Formula, Space group, Method, Volume [Å³/atom]
Hf3ZrC3N, Pmmm, GGA-PBE, 12.5